{"formula": "PbNi2F6", "sg": "P-31m", "xc": "r2SCAN+U", "shear modulus [GPa]": 27, "Young's modulus [GPa]": 73}
{"formula": "CoNi4Zn2Si8", "sg": "R-3m", "xc": "r2SCAN", "shear modulus [GPa]": 55, "Young's modulus [GPa]": 149}